DFT results

In6PAs2Sb3 [P3m1], C substituting for P, 1 in 4 by PBEsol -> substitution energy E_sub 3.28 eV
ordered Sn0.125Si0.875C [C2], N_{C} defect (site 1 of 4), 1 out of 24 by mBEEF (remark: doubtful: it includes the strain energy of another functional's geometry) -> substitution energy E_sub -0.01 eV
ordered GaP0.25As0.75 [Pm], Te_{As} defect (site 5 of 6), 1 out of 12 by HSE06 (remark: doubtful: it includes the strain energy of another functional's geometry) -> substitution energy E_sub 1.47 eV
wurtzstannite Cu2HgGeS4, Sn_{Ge} defect, 1 out of 4 by PET-OMAD-S (machine-learned potential) -> substitution energy E_sub 0.11 eV
Pd13Al9 [P-3m1], Sn_{Al} defect (site 1 of 3), 1 out of 18 by PET-OMat-S (machine-learned potential) -> substitution energy E_sub 0.83 eV
Ni2In3 [P-3m1], Mg_{Ni} defect, 1 out of 12 by LDA (remark: doubtful: it includes the strain energy of another functional's geometry) -> substitution energy E_sub 0.71 eV
HfW2MoSi8 [Fmmm], Ge_{Si} defect (next to 1 Mo, 5 Si and 4 W), 1 out of 16 by r2SCAN -> substitution energy E_sub 0.63 eV
PdCu3N [Pm-3m], Pb substituting for Pd, 1 in 8 by PET-MAD-S 1.6 (machine-learned potential) -> substitution energy E_sub 1.52 eV
TlSe-type In0.5Ga0.5Te [I4/mcm], Re_{Ga} defect, 1 out of 8 by r2SCAN+rVV10 -> substitution energy E_sub 3.71 eV
ordered In0.5Al0.5As [Amm2], Sn_{In} defect (8-fold site), 1 out of 12 by r2SCAN+SOC (remark: doubtful: it includes the strain energy of another functional's geometry) -> substitution energy E_sub 0.33 eV
TaMo3Se8 [Pmm2], S_{Se} defect (site 3 of 4), 1 out of 16 by HSE06+D3(BJ) (remark: doubtful: the cells may differ in a second way, such as a distortion that only some of them made, so their differences needn't come from the stated change) -> substitution energy E_sub -0.51 eV
Ta3MoN4 [P2/m], As_{N} defect (next to 1 Mo and 5 Ta), 1 out of 16 by r2SCAN+SOC (remark: doubtful: it includes the strain energy of another functional's geometry) -> substitution energy E_sub 4.53 eV
Sc6RuP2 [P31m], Hf_{Sc} defect (11-fold site), 1 out of 18 by mBEEF (remark: doubtful: it includes the strain energy of another functional's geometry) -> substitution energy E_sub 0.32 eV
GeBi2Te4 [R-3m], S_{Te} defect (3-fold site), 1 out of 16 by MACE-MPA-0 (machine-learned potential) (remark: doubtful: it includes the strain energy of another functional's geometry) -> substitution energy E_sub 0.04 eV
Fe5Ni4 [I4/mmm], Ru_{Fe} defect (next to 4 Fe and 8 Ni), 1 out of 15 by r2SCAN -> substitution energy E_sub 0.32 eV
Sr2PtZn7 [C222], Au_{Zn} defect (site 4 of 5), 1 out of 21 by TM (remark: doubtful: it includes the strain energy of another functional's geometry) -> substitution energy E_sub -0.63 eV